compound; symmetry; system; experiment; functional; remark; result
rock-salt YN; Fm-3m; -; -; PBEsol; -; "Poisson's ratio (Hill average) 0.200; longitudinal speed of sound in a polycrystal 7.568 km/s; transverse speed of sound in a polycrystal 4.636 km/s; elastic Debye temperature 627.7 K"
Ag; Fm-3m; -1.5% biaxial strain in the (001) plane; unstrained Ag (Fm-3m): resistivity 1.63 μΩ cm (293 K); r2SCAN; doubtful: the k-mesh, or the interpolation on it, may be too coarse; resistivity at 300 K 2 μΩ cm
YMg; R-3m; -; YMg (Pm-3m): shear modulus 26.8 GPa (Voigt average from measured stiffnesses); PET-OMAD-S (machine-learned potential); -; "shear modulus (Hill average) 21.43 GPa; Young's modulus (Hill average) 54.71 GPa; elastic constant C11 51.55 GPa; elastic constant C12 35.35 GPa; elastic constant C44 40.14 GPa; highest zone-centre vibration of the computed cell 223.5 cm⁻¹"
B1 BaTe; -; -; -; LDA+SOC; -; theoretical smallest direct gap 1.611 eV